Computed values

r²SCAN+rVV10 gives K2CeBr4F2 (C2/m, no. 12) an electron effective mass mn* (density of states) of 43 m₀, a 300 K effective density of conduction-band states NC of 7e+21 cm^-3, a gap to the next-higher conduction band of 0.12 eV, an effective mass of holes of 1.7 m₀, a hole density-of-states effective mass of 3.2 m₀ and a valence-band effective DOS at 300 K of 1.5e+20 cm^-3.
DFT (r2SCAN) gives LaRhPdGe2 (P4/nmm, no. 129) a bandwidth of hyperbolic dispersion of 0.00 eV and a mean imaginary part of the interband dielectric function from 800 to 2500 nm of 41.
DFT (r2SCAN) gives YPtZnGe2 (I-4m2, no. 119) an Y 4d PDOS at EF (states/eV/Y atom) of 0.37, a Pt 5d PDOS at EF (states/eV/Pt atom) of 0.15, a Zn 3d PDOS at EF (states/eV/Zn atom) of 0.008, a Ge 4s PDOS at EF (states/eV/Ge atom) of 0.025 and a Ge 4p PDOS at EF (states/eV/Ge atom) of 0.16.
DFT (r2SCAN) gives KNaTeO3 (P-3, no. 147) a heat of formation of -1.6 eV/atom.
r²SCAN+rVV10 gives C8H7BaNO5 (P-1) an E_hull of 126 meV/atom, a cohesive energy Ec of 5.31 eV/atom and a density ρ of 2.52 g/cm3.
r²SCAN + spin-orbit coupling predicts that K3Nb3Si2O13 (P-62c, no. 190) has a valence-band spin-splitting energy of 0.00 meV and a conduction-band spin splitting of 0.00 meV.
r²SCAN+rVV10 gives RbYNiS3 (P21/m, no. 11) a principal EFG component Vzz at the Rb site of -3.75 ×10²¹ V/m², a quadrupole asymmetry parameter for rubidium of 0.11, an unsigned quadrupole coupling constant (QCC) of Rb of 12.1 MHz, a Rb NQR frequency ν_NQR (highest line) of 6.06 MHz, a principal EFG component Vzz at the Y site of 4.22 ×10²¹ V/m² and a quadrupole asymmetry parameter for yttrium of 0.21.
DFT (r2SCAN) predicts that Ba2Zn3Si (Fmmm, no. 69) has an avg. Bader charge (Ba) of 1.20 e, an avg. Bader charge (Zn) of -0.44 e and an avg. Bader charge (Si) of -1.08 e.
DFT (r2SCAN) gives Nd2Re3B6 (C2/c, no. 15) (remark: metallic, and in good metals electrons carry most of the heat) a Pugh's ratio B/G of 1.75, a longitudinal wave speed cL of 5.99 km s⁻¹, a vt of 3.41 km s⁻¹, an average sound velocity of 3.79 km s⁻¹, a Debye temperature θD of 487 K and an amorphous limit of the lattice thermal conductivity of 1.3 W/m·K.
r²SCAN+rVV10 gives Y3SbSe2 (P-3m1) a heat of formation of -1.8 eV/atom.
DFT (r2SCAN) gives Sc3Mg2Ir (Cmmm, no. 65) a Sc 3d PDOS at EF (states/eV/Sc atom) of 0.72 and an Ir 5d PDOS at EF (states/eV/Ir atom) of 0.33.
DFT (r2SCAN) predicts that NbMoRh6 (P4/mmm, no. 123) has a Nb 4d PDOS per atom integrated over occupied states of 4.0, a Nb 4d-band center vs. EF (occupied states) of -3.45 eV, a Mo 4d PDOS per atom integrated over occupied states of 5.0, a Mo 4d-band center vs. EF (occupied states) of -3.52 eV, a Rh 4d PDOS per atom integrated over occupied states of 8.2 and a Rh 4d-band center vs. EF (occupied states) of -3.27 eV.
DFT (r2SCAN) gives HfZrCu3 (Cmcm, no. 63) a Fermi-level density of states of 0.65 per eV per atom.
DFT (r2SCAN) gives Sr3Ru4Ge4 (I-43m, no. 217) an unsigned quadrupole coupling constant (QCC) of Ru of 40.8 MHz, a Ru NQR frequency ν_NQR (highest line) of 12.2 MHz, a principal EFG component Vzz at the Ge site of -7.75 ×10²¹ V/m², a quadrupole asymmetry parameter for germanium of 0.00, an unsigned quadrupole coupling constant (QCC) of Ge of 36.7 MHz and a Ge NQR frequency ν_NQR (highest line) of 6.12 MHz.
hybrid DFT (HSE06) predicts that NaIn2UCl6 (R3, no. 146) has a calculated E_gap of 2.7 eV.
r²SCAN+rVV10 gives RbAgPu2Cl8 (P2/m) an unsigned on-site spin magnetic moment (Pu, w/ SOC) of 4.52 Bohr magnetons.
DFT (r2SCAN) predicts that hexagonal gadox (P-3m1, no. 164) has an incompressibility of 121 GPa.
hybrid DFT (HSE06) gives C26H26Br2O2P2 (P-1, no. 2) a calculated Eg^dir of 4.29 eV and a calculated band-gap energy (incl. SOC) of 4.22 eV.
DFT (r2SCAN) predicts that Sc4Ni2RhIn (R-3m, no. 166) has an average volume per atom of 18 Å³ per atom.
r²SCAN+rVV10 predicts that C14H8Cl5O3PS (P-1) has a principal EFG component Vzz at the P site of -6.05 ×10²¹ V/m², a quadrupole asymmetry parameter for phosphorus of 0.57, a principal EFG component Vzz at the S site of 17.7 ×10²¹ V/m², a quadrupole asymmetry parameter for sulfur of 0.16, an unsigned quadrupole coupling constant (QCC) of S of 29.7 MHz and a S NQR frequency ν_NQR (highest line) of 14.9 MHz.
DFT (r2SCAN) gives Nb3V3Sb2 (Pmm2, no. 25) a Nb 4d PDOS at EF (states/eV/Nb atom) of 0.32, a V 3d PDOS at EF (states/eV/V atom) of 0.60, a Sb 5s PDOS at EF (states/eV/Sb atom) of 0.003 and a Sb 5p PDOS at EF (states/eV/Sb atom) of 0.025.
DFT (r2SCAN) gives dicalcium nitride (Fd-3m, no. 227) a spectral reflectance R(λ) at 450 nm of 19 %, a spectral reflectance R(λ) at 550 nm of 22 %, a spectral reflectance R(λ) at 633 nm of 14 % and a spectral reflectance R(λ) at 650 nm of 12 %.
DFT (r2SCAN) predicts that V3Ni4P4 (Pm, no. 6) has a C46 of 2.1 GPa.
DFT (r2SCAN) gives Ba6Rh2PtAg (R3) a Drude plasma frequency of 2.20 eV, a r.m.s. Fermi speed of 3.22 ×10⁵ m/s, a ρλ of 34.0 ×10⁻¹⁶ Ω m², a lowest plasma frequency ωp of 1.95 eV, a largest principal plasma frequency of 2.63 eV and a resistivity × MFP along the best axis of 24.5 ×10⁻¹⁶ Ω m².